DFT results

## P_In near the Al2O3/In-terminated InP(001) interface, 0.9 Å into the InP from interface 1, the upper cation-terminated (001) face of InP against Al2O3, site bonded to 2 O + 2 P
HISS results
remark: one site in one model; a metastable level in HSE06; a charge may be bound only by the small cell; the same calculation in HSE06 missed its lab check
Fermi level position above the InP VBM where the stable charge state changes between +2 and +1: 1.55 eV

## an O vacancy near the interface of HfO2 on In-terminated InP(001), 3.3 Å into the amorphous HfO2 from interface 1, the upper cation-terminated (001) face of InP against HfO2, at a site bonded to 4 Hf
HSE results
remark: one site in one model; one charge is only metastable; not converged with the cell's size; a lower structure may be missing; this method missed its lab check
Fermi level position above the InP VBM where the stable charge state changes between +2 and +1: 4.69 eV
trap level (+2/+1) below EC of InP: -3.37 eV
(+2/+1) charge transition level above the a-HfO2 VBM: 6.38 eV
(+2/+1) charge transition level below the CBM of amorphous HfO2: -0.82 eV
Fermi level position above the InP VBM where the stable charge state changes between +2 and 0: 3.33 eV
trap level (+2/0) below EC of InP: -2.01 eV